compound, space group, method, density of states at the Fermi level [per eV per atom]
AgGa3, #25, DFT-r2SCAN, 0.28